Computed values

crystal  space group  method  remark  result  expt.
GaRhSr2  No. 160  r2SCAN+rVV10  metallic, and in good metals electrons carry most of the heat  κ_e at 300 K (Wiedemann–Franz, r2SCAN) 34 W/m·K; bulk modulus divided by modulus of rigidity 3.16; longitudinal speed of sound 3.08 km s⁻¹; transverse speed of sound 1.45 km s⁻¹; v_m 1.64 km s⁻¹; θ_D 153 K; minimum lattice thermal conductivity 0.33 W/m·K  -
CaGe3  No. 139  r2SCAN  -  PDOS(E_F) of calcium 3d orbitals per eV per atom of Ca 0.22; PDOS(E_F) of germanium 4s orbitals per eV per atom of Ge 0.062; PDOS(E_F) of germanium 4p orbitals per eV per atom of Ge 0.34  -
Eu2H6Pd  No. 139  r2SCAN  -  E_form -0.60 eV per atom  -
Zr4Ti3  P63/m  r2SCAN  -  Re(ε) at 633 nm -1.6; imaginary permittivity ε″ at 633 nm 31  -
Sr2CoSbO6  I4/mmm  r2SCAN+U  -  average volume per atom 12.4 Å^3/atom  -
Ga2Mn6Sn4Y  No. 191  r2SCAN  -  PDOS(E_F) of yttrium 4d orbitals per eV per atom of Y 0.55; PDOS(E_F) of manganese 3d orbitals per eV per atom of Mn 0.44; PDOS(E_F) of gallium 4s orbitals per eV per atom of Ga 0.034; PDOS(E_F) of gallium 4p orbitals per eV per atom of Ga 0.24; PDOS(E_F) of tin 5s orbitals per eV per atom of Sn 0.043; PDOS(E_F) of tin 5p orbitals per eV per atom of Sn 0.26  -
AgAl3Ba2Zn4  No. 115  r2SCAN  -  Al 3p orbital occupancy per atom 3.2; Al 3p-band center vs. E_F (occupied states) -1.99 eV  -
Na3O8RuTl3  No. 12  r2SCAN  -  average volume per atom 14.0 Å^3/atom  -
GdK4Np3O12  No. 12  r2SCAN+U  -  Gd local moment 6.84 μB  -
Ca2GaRuO6  P21/c  r2SCAN  -  mean-field ordering temperature 48 K; Weiss temperature θ_W -138 K  -
N7ScSi4Sr  No. 186  r2SCAN  -  hole effective mass m_h* in the (001) plane 6.8 m_0; hole effective mass along [001] 0.77 m_0  -
Dy2Na3Se6Sm  No. 12  r2SCAN+rVV10  -  electron effective mass along [010] 0.44 m_0; m_e* along a 0.44 m_0; effective mass of electrons along the ab-plane normal 0.65 m_0  -
InNi2Sc4Si4  No. 12  r2SCAN  -  small-sphere absorption in water over the 400–700 nm range 14 μm²/μm³; small-sphere absorption in water over the 700–1350 nm range 5.0 μm²/μm³  -
Al3CaMg  No. 119  r2SCAN  -  λ_dip (reflectance) 520 nm; reflectance at the local minimum of the reflection spectrum 56 %  -
IrSiZr  No. 62  r2SCAN  -  DOS(E_F) (with SOC) 0.56 per eV per atom; cohesive energy with SOC 6.74 eV per atom  -
C20H16Cl2N4O8Pt  P-1  r2SCAN+rVV10  -  energy offset between the first and second valence bands 0.19 eV  -
GdAuAl4Ge2  R-3m  r2SCAN  -  DOS(E_F) (with SOC) 0.19 per eV per atom  -
BaGa5PdPt  No. 44  r2SCAN  -  mean Bader atomic volume of barium 25.6 Å3; mean Bader atomic volume of palladium 21.3 Å3; mean Bader atomic volume of platinum 24.5 Å3; mean Bader atomic volume of gallium 17.4 Å3  -
F8In2MoRb  No. 12  HSE06  -  calculated E_g 2.36 eV  -
Sr2Rh2Al  C2/c  r2SCAN  -  average volume per atom 23.1 Å^3/atom  -
AgO4Se  No. 2  r2SCAN  -  net magnetic moment μ 0.00 μ_B/atom  -
ordered Hf0.5Ti0.5Mn  No. 123  r2SCAN  -  net magnetic moment μ 0.95 μ_B/atom  -
F5Nb  No. 26  r2SCAN+rVV10  -  E_form -3.33 eV per atom  F5Nb (C2/m): formation enthalpy = -1813.8 kJ/mol (298 K)
C2N3OTi6  No. 12  r2SCAN  -  rigidity modulus 193 GPa; modulus of elasticity in tension 466 GPa; Poisson's ratio σ 0.21; ρ 5.23 g/cm3; bulk modulus of elasticity 266 GPa; universal anisotropic index 0.01  -
Cu2Ga5Mg5  No. 12  r2SCAN  -  reflectance at a wavelength of 450 nm 73 %; reflectance at a wavelength of 550 nm 71 %; reflectance at a wavelength of 633 nm 71 %; reflectance at a wavelength of 650 nm 72 %  -
Br6KPbV  No. 163  r2SCAN+U+rVV10  -  K 3p orbital occupancy per atom 6.0; normalized first moment of the occupied K 3p projected density of states about the VBM -12.47 eV; Pb 6s orbital occupancy per atom 2.0; normalized first moment of the occupied Pb 6s projected density of states about the VBM -6.56 eV; Pb 6p orbital occupancy per atom 1.4; V 3d orbital occupancy per atom 3.4  -
Cl6K2PbV  No. 2  r2SCAN+U+rVV10  -  principal component of the electric field gradient at the potassium site -1.04 ×10²¹ V/m²; (V_xx − V_yy)/V_zz at the K site 0.50; magnitude of C_Q(K) 1.52 MHz; maximum potassium nuclear quadrupole resonance (NQR) frequency 0.790 MHz; principal component of the electric field gradient at the lead site 3.39 ×10²¹ V/m²; (V_xx − V_yy)/V_zz at the Pb site 0.57  -
Cl12La7Rh  No. 148  r2SCAN+rVV10  -  mean Bader atomic volume of lanthanum 23.8 Å3; mean Bader atomic volume of rhodium 35.6 Å3; mean Bader atomic volume of chlorine 35.6 Å3  -
CuNaNd2S4  No. 63  r2SCAN  -  d_NN(Cu–S) 2.34 angstrom; d_NN(Nd–S) 2.78 angstrom; d_NN(Na–S) 3.03 angstrom  -
La2MgCu3  P-3m1  r2SCAN  -  reflectance at a wavelength of 450 nm 47 %; reflectance at a wavelength of 550 nm 58 %; reflectance at a wavelength of 633 nm 59 %; reflectance at a wavelength of 650 nm 58 %  -
Mg2Pt9Y  No. 166  r2SCAN  -  principal component of the electric field gradient at the yttrium site 10.5 ×10²¹ V/m²; (V_xx − V_yy)/V_zz at the Y site 0.00; principal component of the electric field gradient at the magnesium site -0.04 ×10²¹ V/m²  -
La2MgRuSr  No. 123  r2SCAN  -  PDOS(E_F) of strontium 4d orbitals per eV per atom of Sr 0.71; PDOS(E_F) of lanthanum 5d orbitals per eV per atom of La 0.60; PDOS(E_F) of lanthanum 4f orbitals per eV per atom of La 0.068; PDOS(E_F) of ruthenium 4d orbitals per eV per atom of Ru 0.38  -